At the r2SCAN level, the (010) surface of SrLaCdNbO6 (P21) shows a surface energy of 1.2 J/m2.
At the r2SCAN level, the (010) surface plane of Cd$_{4}$Te$_{3}$Se (#31) shows a surface energy of 0.2 J/m2.
At the r2SCAN level, the (100) surface plane of MgZnBeTe$_{3}$ (#1) shows a surface energy of 0.4 J/m2.
At the r2SCAN level, the (1$\bar{1}$0) surface plane of AgBiCu$_{15}$Ga$_{8}$Al$_{7}$Te$_{32}$ (#1) shows a surface energy of 0.3 J/m2.
At the r2SCAN level, the (01-13) surface of AgSnSbTe3 (P3m1) shows a surface energy of 0.3 J/m2.
At the r2SCAN+rVV10 level, the (130) surface of MgAl4As4Te (Cmc21) shows a surface energy of 0.7 J/m2.
According to r2SCAN, the (3$\bar{1}$$\bar{2}$1) surface plane of Hf$_{3}$TaWSi$_{3}$N (#162) has a surface energy of 2.5 J/m2.
According to r2SCAN+D4, the (010) surface plane of alpha-VTeO$_{4}$ has a surface energy of 0.6 J/m2.
At the r2SCAN+rVV10 level, the (010) surface plane of Na$_{4}$Li$_{3}$Ba$_{8}$AgTe$_{8}$F$_{8}$ (#25) shows a surface energy of 0.7 J/m2.
At the r2SCAN level, the (01$\bar{1}$2) surface plane of CoNi$_{2}$CuGa$_{6}$ (#156) (spin polarization neglected) shows a surface energy of 1.3 J/m2.
At the r2SCAN level, the (001) surface of LaHf2Ir2 (I4/mmm) shows a surface energy of 1.4 J/m2.
At the r2SCAN level, the (110) surface plane of MgCu2-type lanthanum dialuminide shows a surface energy of 1.2 J/m2.